DFT results

Q: What does r2SCAN+rVV10 with HSE06 band edges give for tetragonal magnesium fluoride (101) on rhombohedral Sr$_3$P$_2$O$_8$(0001)?
A: The valence offset (film less substrate) is -4.68 eV and the conduction offset (film less substrate) is -2.59 eV.

Task: estimate the r2SCAN+rVV10 result for tetragonal barium peroxide (001) with a cubic sodium chloride (100) overlayer, lattice match 2.
Answer: work of separation 0.292 J/m², shortest distance across 2.41 Å and interface dipole 0.211 eV

Task: estimate the r²SCAN result for Hf$_2$OsZn (P4/mmm).
Answer: bulk modulus 172 GPa

Q: What does r2SCAN+rVV10 with HSE06 band edges give for orthorhombic titanium monosilicide (210) on hexagonal aluminum nitride (10$\bar{1}$0) (remark: this method failed a lab check: a barrier's change between two metals on one substrate)?
A: The electron barrier is 2.80 eV and the hole barrier is 2.85 eV.

Q: What does HSE06 + SOC give for In0.5Al0.5As/In0.1875Ga0.8125Sb on In0.75Al0.25As(001)?
A: The electron barrier from the first layer into the second is 0.284 eV, the hole barrier from the first layer into the second is -1.03 eV, the calculated first layer's gap is 1.25 eV and the calculated second layer's gap is 0.502 eV.

Task: estimate the r2SCAN+rVV10 result for tetragonal magnesium fluoride (100) with an α-Al(111) overlayer.
Answer: shortest distance across 2.19 Å and interface dipole -0.00250 eV

Task: estimate the r2SCAN+rVV10 result for orthorhombic CsS(101) with a rhombohedral antimony telluride (0001) overlayer.
Answer: work of separation 0.212 J/m², shortest distance across 3.83 Å and interface dipole 1.71 eV

Q: What does r2SCAN+rVV10 give for the (100) facet of monteponite (cadmium monoxide)?
A: The surface energy is 1.0 J/m2.
As measured, CdO (Fm-3m) has a mean surface energy of 0.5 J/m² (rough surface enthalpy from heat of dissolution of powder, heat of solution calorimetry).

Q: What does r2SCAN+rVV10 with HSE06 band edges give for Fm-3m CaSe(100) on Pbam PbZrO3(001)?
A: The valence offset (film less substrate) is 1.72 eV and the conduction offset (film less substrate) is 1.03 eV.

Task: estimate the r2SCAN+rVV10 result for Fm-3m Au(111) on I-42d AgAlTe2(101).
Answer: shortest distance across 2.66 Å and interface dipole 0.585 eV

Q: What does r2SCAN+rVV10 give for R-3c AlF3(0001) on P21 Te2O5(001), fit 3?
A: The work of separation is 1.21 J/m², the shortest distance across is 1.81 Å and the interface dipole is 3.10 eV.

Task: estimate the r2SCAN+rVV10 with HSE06 band edges result for orthorhombic Y$_4$C$_5$(100) on rock-salt potassium hydride (110) (remark: this method failed a lab check: a barrier's change between two metals on one substrate).
Answer: electron barrier 1.29 eV and hole barrier 3.22 eV

Q: What does r2SCAN+rVV10 give for tetragonal Rb$_2$CaH$_4$(001) with a rock-salt lithium fluoride (100) overlayer?
A: The work of separation is 0.241 J/m², the shortest distance across is 2.18 Å and the interface dipole is 0.455 eV.

Q: What does HSE06 with r2SCAN's spin-orbit shift give for BiTeBr on TeO2?
A: The calculated lower sheet's gap is 3.67 eV and the calculated upper sheet's gap is 1.41 eV.

Task: estimate the r2SCAN+rVV10 result for Fm-3m RbF(100) on Pm-3m SrTiO3(110), fit 3.
Answer: work of separation 0.565 J/m², shortest distance across 1.99 Å and interface dipole -2.63 eV

Task: estimate the r2SCAN+rVV10 result for vacancy-ordered double perovskite cesium zirconium chloride (111) with a cubic iron(111) overlayer.
Answer: shortest distance across 2.45 Å and interface dipole 0.730 eV